Within PBEsol, HgZn4SeS3Te [Pm] is found to have an energy of mixing ΔE_mix (reference states: HgZn4Se4Te and HgZn4S4Te, both in space group R3m) of 7.088 meV per atom.